Simulation summary

Task: estimate the r²SCAN+U result for Ba2Cr2Ti4O13 (C2/m).
Answer: theoretical Kane parameter E_p for the transition across the lowest direct bandgap 0.00 eV, theoretical optical absorption edge minus bandgap 0.34 eV, Δn at 589 nm 0.166 and RI at 589 nm 2.37

Q: What does r²SCAN give for Lu2CaO4 (Cmcm) (gap: own, wavelength: 589, thickness: 500)?
A: The theoretical Kane parameter E_p for the transition across the lowest direct bandgap is 0.00 eV.

Task: estimate the r²SCAN result for AlLuO3 perovskite.
Answer: theoretical Kane parameter E_p for the transition across the lowest direct bandgap 2.43 eV

Task: estimate the r²SCAN+rVV10 result for AlCa3Sb3 (Pnma).
Answer: theoretical Kane parameter E_p for the transition across the lowest direct bandgap 0.00 eV

Task: estimate the r²SCAN+U result for Cu3Mo2O10H2 (P-1).
Answer: theoretical Kane parameter E_p for the transition across the lowest direct bandgap 0.00 eV, theoretical optical absorption edge minus bandgap 0.37 eV, Δn at 589 nm 0.125 and RI at 589 nm 2.23
Measurements on Cu3Mo2O10H2 (lindgrenite, P21/c) find a refractive index of 2.002 (at 589 nm).

Q: What does r²SCAN give for ZrNa2Se3 (C2/m) (gap: HSE06, wavelength: 589, thickness: 500)?
A: The theoretical Kane parameter E_p for the transition across the lowest direct bandgap is 0.00 eV.

Q: What does r²SCAN give for Hf3AgCa3F20 (P63/m) (gap: HSE06, wavelength: 589, thickness: 500)?
A: The theoretical Kane parameter E_p for the transition across the lowest direct bandgap is 1.33 eV.

Q: What does r²SCAN+rVV10 give for In4MnZnS8 (Cm)?
A: The theoretical Kane parameter E_p for the transition across the lowest direct bandgap is 0.00 eV.

Task: estimate the r²SCAN result for GaCuSeS (I212121).
Answer: theoretical Kane parameter E_p for the transition across the lowest direct bandgap 1.81 eV

Task: estimate the r²SCAN result for MoCa3O6 (R-3).
Answer: theoretical Kane parameter E_p for the transition across the lowest direct bandgap 0.00 eV

Q: What does r²SCAN give for YKGeS4 (P21)?
A: The theoretical Kane parameter E_p for the transition across the lowest direct bandgap is 0.08 eV.

Q: What does r²SCAN give for Ba3MgTa2O9 (P-3m1) (gap: HSE06, wavelength: 589, thickness: 500)?
A: The theoretical Kane parameter E_p for the transition across the lowest direct bandgap is 0.15 eV.

Q: What does r²SCAN+U give for CuZn2(AsO4)2 (P-1)?
A: The theoretical Kane parameter E_p for the transition across the lowest direct bandgap is 0.05 eV, the theoretical optical absorption edge minus bandgap is 0.16 eV, the Δn at 589 nm is 0.191 and the RI at 589 nm is 2.02.
In experiments on CuZn2(AsO4)2 (P-1), the refractive index is 1.795 (stranskiite, at 589 nm, least principal value).

Q: What does r²SCAN give for TiZr3Ba4O12 (P4/mmm)?
A: The theoretical Kane parameter E_p for the transition across the lowest direct bandgap is 0.64 eV.

Q: What does r²SCAN give for CdAg2SiTe4 (I-42m)?
A: The theoretical Kane parameter E_p for the transition across the lowest direct bandgap is 3.91 eV.

Task: estimate the r²SCAN+U result for V2SiO4 (Fd-3m).
Answer: theoretical Kane parameter E_p for the transition across the lowest direct bandgap 0.39 eV, theoretical optical absorption edge minus bandgap 0.05 eV, Δn at 589 nm 0.058 and RI at 589 nm 2.25

Task: estimate the r²SCAN result for brownmillerite In2Sr2O5.
Answer: theoretical Kane parameter E_p for the transition across the lowest direct bandgap 0.00 eV

Q: What does r²SCAN give for Sr2CdP2 (Cmc21)?
A: The theoretical Kane parameter E_p for the transition across the lowest direct bandgap is 0.80 eV.

Task: estimate the r²SCAN+rVV10 result for In3AgAs2S2 (P-4m2) (gap: HSE06, wavelength: 589, thickness: 500).
Answer: theoretical Kane parameter E_p for the transition across the lowest direct bandgap 4.38 eV

Task: estimate the r²SCAN result for chalcopyrite In0.5Ga0.5P (gap: HSE06, wavelength: 775, thickness: 500).
Answer: theoretical Kane parameter E_p for the transition across the lowest direct bandgap 14.85 eV

Q: What does r²SCAN+U+rVV10 give for Li2MoBr6 (R-3)?
A: The theoretical Kane parameter E_p for the transition across the lowest direct bandgap is 0.37 eV and the theoretical optical absorption edge minus bandgap is 0.25 eV.

Task: estimate the r²SCAN+rVV10 result for Mg2GeSiN4 (Pc).
Answer: theoretical Kane parameter E_p for the transition across the lowest direct bandgap 3.96 eV

Task: estimate the r²SCAN+rVV10 result for NbLiCs2S4 (Fddd).
Answer: theoretical Kane parameter E_p for the transition across the lowest direct bandgap 0.17 eV

Task: estimate the r²SCAN result for ordered ZnTe0.875Se0.125 (P-42m).
Answer: theoretical Kane parameter E_p for the transition across the lowest direct bandgap 12.99 eV